luzonite Ga0.75Al0.25As, substitutional Cd impurity at the Al site (Cd_Al), an ordered alloy by DFT-r2SCAN => Q_Bader(Cd), q = 0 0.52 e, Q_Bader(Cd), q = -1 0.51 e